Calculated properties

| crystal | system | functional | remark | ΔE<sub>ads</sub> (negative means binding) [eV] |
|---|---|---|---|---|
| aminated m-HfO<sub>2</sub>(001) (3.8 bridging NH<sub>2</sub>, 3.8 bridging OH per nm²) with adsorbed SiCl<sub>4</sub> | adsorbed without dissociation, 0.95/nm² | rev-vdW-DF2//r²SCAN+rVV10 | not checked against measurements; the surface is metastable, as it has a lower form | -1.05 |
| Co<sub>2</sub>(CO)<sub>8</sub> adsorbed on the α-cristobalite SiO<sub>2</sub> (101) surface (4.9 single silanols nm⁻²) | adsorbed without dissociation, 0.61/nm² | ωB97M-V//r²SCAN+rVV10 | the same calculation in r2SCAN+rVV10 missed its lab check | -0.71 |